Calculations on Ba6AuP3 in P2_1/m, no. 11 with r²SCAN shifted to the HSE06 gap + spin-orbit coupling yield a calculated absorption threshold measured from the band-gap energy of 0.09 eV, an optical absorption edge at 10 μm⁻¹ (direct transitions only) of 0.49 eV, an α_dir(589 nm) of 21 per μm and a maximum theoretical PV efficiency for a 0.5-micrometer-thick absorber (direct absorption only) of 2.8 %.